Computed values

formula & case & theory & remark & surface energy [J m⁻²] \\
\hline
(132) nickel disilicide surface & fluorite structure, unreconstructed, terrace ending in a whole Si-Ni-Si layer, vicinal to (111), lowest-energy edge termination in PBEsol at midway chemical potentials, whose least coordinated atom is Si with 5 neighbours, stoichiometric & LDA on rescaled PBEsol geometries & not checked against measurements & 1.56 \\